Computed values

With RPBE on rescaled r²SCAN geometries, we obtain for a pair of substitutional manganese (replacing aluminum) and interstitial oxygen atoms in cubic RuAl in Pm-3m (CsCl type structure, 108-site supercell, 3.38 Å apart, sharing no host neighbours, O beside 2 Al and 2 Ru) (remark: not checked against measurements; the lone Mn would take another site where the host is poor in Ru) an Eb (positive if bound) of -0.069 eV. With r2SCAN meta-GGA, we obtain for the C-S pair (interstitial C and S on Ru's site) in Ru in P63/mmc (96-site supercell, 1.77 Å apart, sharing no host neighbours, C beside 4 Ru) (remark: not checked against measurements; the interaction reaches far, so further shells and periodic images may matter) an Eb (positive if bound) of 0.586 eV. Calculations on one S atom on free-standing graphene with a six-atom hole (one ring) whose 6 rim atoms each carry one H with rev-vdW-DF2 on r²SCAN+rVV10 geometries (remark: barely checked against measurements; a lower state that displaces an atom of the sheet isn't counted) yield an Eb (most stable site, vs. free atom, positive when bound) of 1.69 eV and a ΔE vs a pristine-sheet adatom (deepest site) of -0.85 eV. With RPBE on rescaled r²SCAN geometries, we obtain for the Ge-O pair (Ge on Si's site and O off-centre on a vacant Ni site) in NiSi in Pnma (MnP type structure, 96-site supercell, 2.86 Å apart, on lattice sites 2.39 Å apart, sharing no host neighbours, O beside 3 Si) (remark: not checked against measurements; may include binding to the vacancy beside O) an Eb (positive if bound) of 0.181 eV. Calculations on a pair of substitutional silicon (replacing molybdenum) and interstitial nitrogen atoms in cubic Mo in Im-3m (108-site supercell, 2.72 Å apart, sharing no host neighbours, N beside 5 Mo) with r2SCAN meta-GGA (remark: not checked against measurements; the interaction reaches far, so further shells and periodic images may matter) yield an Eb (positive if bound) of -0.344 eV. Calculations on the Ti-N pair (Ti on Co's site and interstitial N) in Co in Fm-3m (108-site supercell, 3.92 Å apart, sharing 1 host neighbour, N beside 6 Co) with PBEsol on rescaled r²SCAN geometries (remark: not checked against measurements) yield an Eb (positive if bound) of -0.028 eV. Calculations on one V atom on free-standing pristine monolayer 1T-PtSe2 with HSE06+rVV10 on r²SCAN+rVV10 geometries (remark: the same calculation in r2SCAN+rVV10 missed its lab check; at its deepest site the atom has taken the place of one Pt, which it pushed off) yield an adsorption energy at the most stable site, relative to the isolated atom (positive = bound) of 3.79 eV. With r2SCAN meta-GGA, we obtain for a pair of substitutional tungsten atoms on the Cu sublattice of cubic Cu in Fm-3m (108-site supercell, 2.48 Å apart, on lattice sites 2.53 Å apart, sharing 4 host neighbours) (remark: this method missed its lab check on indium's pairs in Cu and Ag; the interaction reaches far, so further shells and periodic images may matter) an Eb (positive if bound) of 1.054 eV. With r²SCAN+rVV10, we obtain for isolated Zr atom on defective free-standing ML 1T-TiS₂ (one V_S, upper S sublayer) (remark: this method missed its lab check; the atom pulls one of the sheet's from its place; a lower state that displaces an atom of the sheet isn't counted) an adsorption energy at the most stable site, relative to the isolated atom (positive = bound) of 6.17 eV, an E_f at the lowest-energy site (μ_Zr = bulk Zr) of -0.21 eV and a ΔE at the most stable site, relative to an adatom on the defect-free sheet of 0.21 eV. With rev-vdW-DF2 on r²SCAN+rVV10 geometries, we obtain for one Ca atom on free-standing monolayer 1H-WS2 with O in place of one S of the upper face (remark: the same calculation in r2SCAN+rVV10 missed its lab check) an adsorption energy at the most stable site, relative to the isolated atom (positive = bound) of 1.62 eV, a transition-state energy for penetration relative to the free atom of 5.52 eV, a ΔE at the most stable site, relative to an adatom on the defect-free sheet of -0.76 eV and an energy change from an adatom on the pristine sheet to the transition state for crossing the sheet of 6.38 eV. With r2SCAN meta-GGA, we obtain for the Ru-O pair (Ru on Rh's site and interstitial O) in Rh in Fm-3m (108-site supercell, 4.20 Å apart, sharing 1 host neighbour, O beside 4 Rh) (remark: not checked against measurements) an Eb (positive if bound) of 0.037 eV. With rev-vdW-DF2 on r²SCAN+rVV10 geometries, we obtain for one Sr atom on free-standing monolayer 1T-HfS2 with two S vacancies, one in each face and as close as they can be (remark: the same calculation in r2SCAN+rVV10 missed its lab check) an adsorption energy at the most stable site, relative to the isolated atom (positive = bound) of 2.97 eV, a transition-state energy for penetration relative to the free atom of -1.13 eV, a ΔE at the most stable site, relative to an adatom on the defect-free sheet of 0.42 eV and an energy change from an adatom on the pristine sheet to the transition state for crossing the sheet of 2.26 eV. Calculations on one O atom on free-standing monolayer h-BN with a four-atom hole (one B and its three neighbours) with r²SCAN+rVV10 (remark: barely checked against measurements) yield an Eb (most stable site, vs. free atom, positive when bound) of 9.36 eV, a formation energy at the deepest site with ½ O₂ as reference of -6.56 eV and a ΔE vs a pristine-sheet adatom (deepest site) of -7.82 eV. Calculations on the Ru-F pair (Ru on Al's site and F off-centre on a vacant Al site) in Al in Fm-3m (108-site supercell, 3.44 Å apart, on lattice sites 4.88 Å apart, sharing 2 host neighbours, F beside 3 Al) with PBEsol on rescaled r²SCAN geometries (remark: the same calculation in r2SCAN missed its lab check on indium's pairs in Cu and Ag; may include binding to the vacancy beside F; may not be converged with the k-mesh) yield an Eb (positive if bound) of 0.094 eV. Calculations on the F-O pair (F off-centre on a vacant Ni site and O off-centre on a vacant Ni site) in NiAl in Pm-3m (CsCl type structure, 108-site supercell, 4.70 Å apart, on lattice sites 2.86 Å apart, sharing no host neighbours, F beside 2 Al, O beside 4 Al and 1 Ni) with r2SCAN meta-GGA (remark: not checked against measurements; may include binding to the vacancies beside the guests; the interaction reaches far, so further shells and periodic images may matter) yield an Eb (positive if bound) of -0.387 eV. With RPBE on rescaled r²SCAN geometries, we obtain for the C_i-O_i defect pair in cubic W in Im-3m (108-site supercell, 2.24 Å apart, sharing 1 host neighbour, C beside 4 W, O beside 4 W) (remark: not checked against measurements; the interaction reaches far, so further shells and periodic images may matter) an Eb (positive if bound) of -0.677 eV.